Calculated properties

r2SCAN run on YNi4Si (Cmmm) finished: calculated band gap = 0.0 eV
r2SCAN run on ScMnSi (scandium manganese silicide) (P4/nmm) finished: calculated band gap = 0.0 eV
HSE06 run on Li2TlHgF8 (lithium thallium mercury fluoride) (I-4m2) finished: calculated band gap = 1.8 eV
r2SCAN+rVV10 run on Bi2InS4I (C2/m) finished: calculated band gap = 1.6 eV
HSE06 run on PbMgCo2F8 (lead magnesium cobalt fluoride) (P2/m) finished: calculated band gap = 4.9 eV
HSE06 run on Ca2Eu2P2O (I4/mmm) finished: calculated band gap = 0.7 eV
r2SCAN run on La6In5Ge (lanthanum indium germanide) (Cmmm) finished: calculated band gap = 0.0 eV
HSE06 run on CsMgSbS3 (P21/m) finished: calculated band gap = 2.3 eV